DFT results

1. an O vacancy with added N near the interface of amorphous Hf0.5Zr0.5O2 on amorphous SiO2, 1.2 Å into the amorphous Hf0.5Zr0.5O2 from interface 1: HSE (remark: one site in one model; the defect moves or rebonds away from this site; includes a wider rearrangement of the stack; an unsure charge correction; this method missed its lab check) +4/-1 trap level above the valence band edge of amorphous Hf0.5Zr0.5O2 2.33 eV